DFT results

Hf₄Ru₅Sn (P4/mmm, #123) / MACE-MPA-0 (machine-learned potential) (remark: without LO-TO splitting) / highest optical phonon frequency at Γ: 212 cm-1
SrAu₄ZnIn(100) slab (I4̄m2, #119), film 10.6 angstroms in thickness / HISS (remark: doubtful) / DOS within ~0.2 eV of E_F: 0.256 states/eV per atom
CaCuBi (Pnma) / DFT-PBEsol / computed HOMO-LUMO gap: 0.000 eV
LaScGa₂ (Fm3̄m, #225), Sc_La⁰, 32-atom simulation cell / r2SCAN+D3(BJ)+SOC / DOS within ~0.4 eV of E_F: 0.566 states/eV per atom
GaAl4PSb4 (Imm2) / DFT (r2SCAN) / E_f: -0.30 eV/atom
MoO₂Cl₂ (dichlorodioxomolybdenum(VI)), F_O (site 2 of 2) in a sheet, 1 in every 8 substituted / PBEsol+DMFT / max. long-lived d moment (PM state): 0.365 μ_B / largest instantaneous d-shell moment m_inst: 1.617 μ_B
Ta₂Se₃(010) slab (P2₁/m, #11), film 10.1 angstroms in thickness / HSE12 (remark: doubtful: it includes the strain energy of another functional's geometry) / surface energy: 0.63 J m-2
MoPtPdNi (P4mm, #99) / DFT-PBEsol / E_f: -0.16 eV/atom